Computed values

We ran mBEEF on Nb₃Cr₂ in P4/mmm, tetragonal and found that its DOS within ~0.2 eV of EF is 0.899 states/eV per atom.
We ran SCAN on NiAs-type PdTe and found that its DOS within ~0.2 eV of EF is 0.494 states/eV per atom and its avg. Fermi velocity vF is 6.111 10⁵ m/s.
We ran PBEsol+SOC on HfFe₄Al in F4̄3m, cubic (spins parallel) and found that its DOS within ~0.2 eV of EF is 0.718 states/eV per atom, its highest spin magnetic moment among all atomic sites is 1.527 μB and its maximum magnitude of the site-projected orbital moment is 0.047 μB.
When WCo₂ in Fd3̄m, cubic (no spin) is calculated with AM05, the DOS within ~0.2 eV of EF is 1.642 states/eV per atom.
We ran MS-PBEl on LaNi₂In in P6₃/mmc, hexagonal and found that its DOS within ~0.2 eV of EF is 0.693 states/eV per atom.
We ran AM05 on Cu2In in I4/mmm and found that its DOS within ~0.2 eV of EF is 0.221 states/eV per atom, its avg. Fermi velocity vF is 12.04 10⁵ m/s and its structural energy difference relative to the P63/mmc form is -32.46 meV/atom.
We ran optB86b-vdW on Nb₇Mo in P4/mmm, tetragonal and found that its DOS within ~0.2 eV of EF is 1.303 states/eV per atom.
We ran r²SCAN on MoN in Pnma and found that its DOS within ~0.2 eV of EF is 0.364 states/eV per atom.